First-principles data

- BaHI3O9 (P21/c): r²SCAN electron band mass 1.90 m₀